Calculated properties

[PBEsol on r2SCAN+rVV10 geometries] Ga/Cl co-substituted anatase TiO₂ with 1 Ga on the Ti sublattice and 1 Cl on the O sublattice per 8 f.u., space group P1, fully optimized lattice, most stable atomic arrangement found, axes referred to ideal anatase with a ≤ b (remark: not checked against measurements): average a-axis dynamical effective charge of chlorine = -0.48 e, ⟨Z*bb⟩ of Cl = -2.51 e, avg. Cl Born effective charge (BEC, cc component) = -1.09 e, average a-axis dynamical effective charge of oxygen = -3.04 e, ⟨Z*bb⟩ of O = -2.37 e, avg. O Born effective charge (BEC, cc component) = -2.66 e